a-SiO2 with 4.1 OH/nm², etch step (*O)2SiF(OH) + HF(g) + NH3(g) → (*O)SiF2(OH) + *OH + NH3(g) (HF breaking the Si-O back bond, with NH3 as the proton's relay), initial first coordination shell of one Si: F at 1.59 Å and O at 1.59, 1.61, 1.63 Å, in-plane cell area 1.45 nm² / RPBE//r2SCAN+rVV10 (remark: r2SCAN+rVV10 missed its lab check on barriers; one patch of a glass that a learned potential made; one site of one small amorphous model; the reference surface relaxed to a lower form; the surface is metastable, as it has a lower form) / reaction barrier with respect to the adsorbed reactant: 0.64 eV / transition-state energy relative to the separated reactants: -0.09 eV / reverse reaction barrier with an intermediate as the initial state: 0.02 eV
Si(001)-(2×1):H, reaction Si2Cl6(g) + H* → SiCl3* + SiHCl3(g) (exchange with a surface group; the two bonds swap partners) at a surface Ge atom next to Si, computational cell spanning 2.36 nm^2 / r2SCAN+rVV10 (remark: not checked against measurements; a lower path may exist) / ΔE‡ relative to the adsorbed reactants: 2.32 eV / transition-state energy relative to the separated reactants: 1.84 eV / reverse activation energy relative to the adsorbed products: 2.79 eV / overall ΔE‡ including the desorption step (greatest rise from any state to any that follows it): 2.32 eV
ZnF2 (110) surface, ligand transfer F* + AlCl(CH3)2 → Cl* + AlF(CH3)2, which hands Cl to a top Zn atom (originally bonded to 5 F), in-plane supercell area: 1.65 nm2 / r2SCAN+rVV10 (remark: this method missed its lab check on barriers; a higher saddle may lie on the way; a lower path may exist) / reaction barrier with respect to the adsorbed reactant: 0.37 eV / transition-state energy relative to the separated reactants: -1.85 eV / reverse activation energy from the adsorbed products: 0.05 eV
bare TiN(100), reaction Ru(dmbd)(CO)3 → Ru(dmbd)(CO)2* + CO* (Ru(dmbd)(CO)3 = tricarbonyl(2,3-dimethylbutadiene)ruthenium) at a full inhibitor layer of acetylacetone (enol) (bound by Hacac → C5H7O2* + ½ H2; 3.4 per nm²), less one molecule per cell,, 1.78 nm² cell / r2SCAN+rVV10 (remark: not checked against measurements; its electronic state is in doubt) / energy barrier with respect to the adsorbed state: 1.09 eV
otherwise H-passivated Si(110) surface, reaction SiH3Cl(g) → SiH3* + Cl* (dissociative adsorption) at two top atoms that surface each other across a trough (bare Si and bare Si), 1.25 nm² simulation cell / HSE06-D3(BJ)//r2SCAN+rVV10 (remark: r2SCAN+rVV10 missed its lab check on barriers) / activation energy with respect to the adsorbed reactant: 0.47 eV / transition-state energy relative to the separated reactants: 0.09 eV / Ea,rev: 2.62 eV / maximum uphill energy along the reaction pathway, from any state to any later one: 0.47 eV
fluorinated β-Ga2O3(010), θ(F) = 11.6 nm⁻², ligand transfer F* + Hhfac → hfac* + HF, which hands hfac to a top Ga atom (originally bonded to 3 F and 2 O), in-plane supercell area: 1.37 nm2 / HSE06-D3(BJ)//r2SCAN+rVV10 (remark: r2SCAN+rVV10 missed its lab check on barriers; a lower path may exist; the surface is metastable, as it has a lower form) / reaction barrier with respect to the adsorbed reactant: 0.76 eV / transition-state energy relative to the separated reactants: -0.50 eV / reverse activation energy from the adsorbed products: 0.65 eV / Ea,overall (largest rise from any state to a later one, incl. desorption): 0.79 eV
non-crystalline Hf2Si2O5N2, reaction Si-N + HF → Si-F + H-N of one molecule with one Si-N bond, for one typical Si–N bond of length 1.7 Å, Si bound to 2 O and 2 N, departing N bound to 3 Si, Si–N–Si angles of 122° and 123° to this bond / PBE0-D3(BJ) on r2SCAN+rVV10 geometries (remark: barely checked against measurements; a learned potential made the glass; other bonds change too; probably about 0.2 eV too low, to judge by coupled cluster on molecules; the search is unsure in glasses with a metal; includes the molecule's move from another atom, where it may react more easily; the attacked bond doesn't fully break; a higher saddle may lie on the way) / transition-state energy above the molecule's lowest state beside the bond: 1.75 eV
a-TiO2 (4.1 OH/nm²), reaction O-H* + Hf(NMe2)4 → O-Hf(NMe2)3* + HNMe2 (Hf(NMe2)4 = tetrakis(dimethylamido)hafnium), 1.46 nm² periodic slab model / HSE06-D3(BJ)//r2SCAN+rVV10 (remark: r2SCAN+rVV10 missed its lab check on barriers; one patch of a glass that a learned potential made) / energy barrier with respect to the adsorbed state: 0.17 eV / transition-state energy relative to the separated reactants: -2.32 eV
amorphous Si3N4 with 4.3×10¹⁴ cm⁻² NH2 and 4.3×10¹⁴ cm⁻² NH, reaction N-H* + SiMe2(nOct)(NMe2) → N-SiMe2(nOct)* + HNMe2 (SiMe2(nOct)(NMe2) = (dimethylamino)dimethyl(octyl)silane), 2.33 nm² periodic slab model / HSE06-D3(BJ)//r2SCAN+rVV10 (remark: r2SCAN+rVV10 missed its lab check on barriers; its edge-sharing tetrahedra may be unusually reactive; one patch of a glass that a learned potential made; the slab has a lower form) / energy barrier with respect to the adsorbed state: 1.55 eV / transition-state energy relative to the separated reactants: 0.32 eV
W(110) (clean surface), reaction Mo(C6H6)2 → C12H11Mo* + H* (by C-H scission) at a full inhibitor layer of bis(dimethylamino)dimethylsilane (bound by SiMe2(NMe2)2 → SiC4H12N* + C2H6N*; 1.3 per nm²), 1.48 nm² periodic slab model / optB88-vdW//r2SCAN+rVV10 (remark: not checked against measurements; the inhibitors move aside, over an unknown barrier) / energy barrier with respect to the adsorbed state: 1.25 eV
bare (10-10)-oriented GaN substrate, etch step *NH2 + *NH → *N + NH3(g) (NH3 forming from NH2 and a neighbouring NH; once the site has reacted with 3 HCl), lateral cell size: 0.99 nm² / RPBE//r2SCAN+rVV10 (remark: not checked against measurements; the initial surface may have a lower form) / activation energy: 2.92 eV / reverse activation energy relative to the adsorbed products: 0.61 eV
Pt(111) (clean surface), reaction MoCl5 → MoCl4* + Cl* at a full inhibitor layer of 3-hexyne (bound by hexyne → C6H9* + ½ H2; 3.0 per nm²), 1.67 nm² periodic slab model / r2SCAN+rVV10 (remark: not checked against measurements; a surface atom is drawn up, over an unknown barrier; an unconfirmed saddle; the adsorbed precursor is ionized, so this holds only at about one per cell) / energy barrier with respect to the adsorbed state: 2.43 eV
a-Al2O3 (7.2 OH/nm²), reaction SiH4 → SiH3* + H*, 1.11 nm² periodic slab model / r2SCAN+rVV10 (remark: this method missed its lab check on barriers; includes a surface proton's move; one patch of a glass that a learned potential made; the slab has a lower form) / energy barrier with respect to the adsorbed state: 0.96 eV
amorphous Si2N2O with 1.7 NH2, 3.4 OH and 3.4 NH per nm², reaction NH2* + H2O2 → OOH* + NH3 (surface group's replacement), 1.18 nm² simulation cell / ωB97M-V//r2SCAN+rVV10 (remark: not checked against measurements; its edge-sharing tetrahedra may be unusually reactive; one patch of a glass that a learned potential made) / activation energy with respect to the adsorbed reactant: 0.69 eV / transition-state energy relative to the separated reactants: -0.02 eV / ΔE‡_rev (referenced to an intermediate): 0.89 eV
clean copper (110) surface, reaction SiMe3(NMe2) → SiMe3* + NMe2* (dissociative adsorption), 1.08 nm² simulation cell / RPBE//r2SCAN+rVV10 (remark: r2SCAN+rVV10 missed its lab check on barriers; a lower path may exist) / activation energy with respect to the adsorbed reactant: 1.75 eV / transition-state energy relative to the separated reactants: 2.30 eV / Ea,rev: 1.45 eV / maximum uphill energy along the reaction pathway, from any state to any later one: 2.30 eV
amorphous HfSiO4, reaction Si-O + H2O → Si-OH + H-O of one molecule with one Si-O bond, at one 1.65 Å bond picked for a low transition state, with the attacked Si bonded to 4 O, and the leaving O to 1 Si and 2 Hf at angles of 102° and 127° to the bond / PBE0-D3(BJ) on r2SCAN+rVV10 geometries (remark: barely checked against measurements; a learned potential made the glass; other bonds change too; probably about 0.2 eV too low, to judge by coupled cluster on molecules; the search is unsure in glasses with a metal; the highest of 2 saddles; includes the molecule's move from another atom, where it may react more easily; the attacked bond doesn't fully break; a higher saddle may lie on the way) / transition-state energy above the molecule's lowest state beside the bond: 0.29 eV
Ge(100)-(2×1), with one SH and one H on each dimer, and every SH on the same side of the row, reaction S-H* + SiMe3(NMe2) → S-SiMe3* + HNMe2 (first ligand exchange), 1.28 nm² cell / ωB97M-V//r2SCAN+rVV10 with a CCSD(T) cluster correction (remark: r2SCAN+rVV10 missed its lab check on barriers; a barrierless path may exist; a lower path may exist; the saddle covers only part of the step) / transition-state energy relative to an intermediate: 0.66 eV / transition-state energy relative to the separated reactants: 0.00 eV / reverse activation energy from the adsorbed products: 0.84 eV / Ea,overall incl. desorption (largest energy increase from any state to a later one): 0.66 eV
bare (-111) surface of monoclinic HfO2, reaction MoCl5 → MoCl4* + Cl* (dissociative adsorption), 1.31 nm² simulation cell / HSE06-D3(BJ)//r2SCAN+rVV10 (remark: r2SCAN+rVV10 missed its lab check on barriers) / activation energy with respect to the adsorbed reactant: 0.16 eV / transition-state energy relative to the separated reactants: -3.65 eV / Ea,rev: 0.47 eV
a-InGaZnO4 with 6.9 OH/nm², reaction O-GaEt2* + H2O → O-GaEt(OH)* + C2H6 (co-reactant's ligand exchange; following O-H* + GaEt3 → O-GaEt2* + C2H6; the grafted Ga is bonded to two O of the surface), 1.16 nm² simulation cell / HSE06-D3(BJ)//r2SCAN+rVV10 (remark: r2SCAN+rVV10 missed its lab check on barriers; a lower path may exist; one patch of a glass that a learned potential made; other bonds change too) / activation energy with respect to the adsorbed reactant: 1.35 eV
bare Mo(110), reaction [C5H7O2]* + MoOF4 → F* + [C5H7O2]MoOF3* at a full inhibitor layer of acetylacetone (enol) (bound by Hacac → C5H7O2* + ½ H2; 3.3 per nm²), 1.54 nm² cell / rev-vdW-DF2//r2SCAN+rVV10 (remark: not checked against measurements; from a constrained structure, not a true saddle; the adsorbed precursor is ionized, so this holds only at about one per cell) / energy barrier with respect to the adsorbed state: 1.27 eV
H-covered 4H-SiC(000-1) with bilayer steps, apart from the reacting sites, reaction Si2H6(g) → SiH3* + SiH3* (dissociative adsorption; SiH3 goes to the C atom and SiH3 to the Si atom) at an atom of a step's edge and a top atom bonded to it (bare Si and bare C), 2.62 nm² simulation cell / RPBE//r2SCAN+rVV10 (remark: r2SCAN+rVV10 missed its lab check on barriers) / activation energy with respect to the adsorbed reactant: 0.07 eV / transition-state energy relative to the separated reactants: 0.37 eV / maximum uphill energy along the reaction pathway, from any state to any later one: 0.37 eV
amorphous SiCN:H with a hydrogen content of 39 at.% (simulation cell Si36N22C28H54), reaction Si-N + HF → Si-F + H-N of one molecule with one Si-N bond, at the bond giving the lowest saddle point located / r2SCAN+rVV10 (remark: barely checked against measurements; the glass is a bond-switching model; probably about 0.2 eV too low, to judge by coupled cluster on molecules; the molecule may have easier ways to react) / transition-state energy above the molecule's lowest state beside the bond: 0.41 eV
amorphous Si:H at 10 at.% H concentration (cell composition H12Si108), reaction Si-Si + HF → Si-F + H-Si of one molecule with one Si-Si bond, averaged over 2 representative bonds / rev-vdW-DF2 on r2SCAN+rVV10 geometries (remark: barely checked against measurements; a learned potential made the glass; probably about 0.2 eV too low, to judge by coupled cluster on molecules; many such bonds gave no path) / transition-state energy above the molecule's lowest state beside the bond: 0.53 eV
clean Pd(111) slab, etch step SF6(g) → F (on 1 Pd) + F (on 3 Pd) + SF4 (on 1 Pd), where the SF4 is held only through its F, with no bond from its S to the surface (SF6 breaking its S-F bond), in-plane supercell area: 1.05 nm2 / r2SCAN+rVV10 (remark: not checked against measurements; r2SCAN+rVV10's magnetism here may be an artefact) / reaction barrier with respect to the adsorbed reactant: 0.76 eV / transition-state energy relative to the separated reactants: 0.43 eV / reverse reaction barrier: 1.30 eV / effective activation energy Ea,eff (largest uphill climb from any state to a later one): 0.76 eV
bare (010) surface of α-MoO3, ligand transfer O* + MoF6 → O-MoF5* + F*, which hands F to a top Mo atom (originally bonded to 6 O), in-plane supercell area: 1.29 nm2 / r2SCAN+rVV10 (remark: not checked against measurements; a higher saddle may lie on the way; a lower path may exist; the slab may be too thin) / reaction barrier with respect to the adsorbed reactant: 1.00 eV / transition-state energy relative to the separated reactants: 0.59 eV / reverse reaction barrier: 0.37 eV / effective activation energy Ea,eff (largest uphill climb from any state to a later one): 1.00 eV
otherwise H-covered InN(0001), reaction NH3(g) + CH3* → NH2* + CH4(g) (exchange with a surface group; the molecule's H atom bonds to the surface group's C atom, and the rest of the molecule stays on the surface) at a surface In atom, H on three top atoms in four, a neighbouring In bears H, 1.30 nm² cell / RPBE//r2SCAN+rVV10 (remark: not checked against measurements) / activation energy with respect to the adsorbed reactant: 1.43 eV / transition-state energy relative to the separated reactants: 0.51 eV / reverse activation energy from the adsorbed products: 1.04 eV